fluorinated (001)-oriented m-HfO2 slab with 7.6 bridge-bonded F atoms per nm², C atom (bonded to 3 H and N; one of 2 alike) of intact adsorbed HNMe2, adsorbed at an areal density of 0.95/nm² by r2SCAN ΔSCF on r2SCAN+rVV10 geometries (remark: its lab check passed, but had no case like this; one of several forms of this termination; the surface is metastable, as it has a lower form) → C 1s BE (vs. E_vac of the adsorbate-free surface, one-point calibration to experiment) 291.46 eV
Mo(C6H6)2 adsorbed on Mo(321) precovered with 6.6 CO per nm², 1.67 nm² cell by RPBE//rev-vdW-DF2 (remark: the same calculation in rev-vdW-DF2 missed its lab check on clean surfaces; a bond is so stretched that an adsorbate may be little more than its pieces; an adsorbate's ring lies on the surface, and has nearly left its metal) → change in adsorption energy relative to the clean surface (positive = weaker binding) 2.81 eV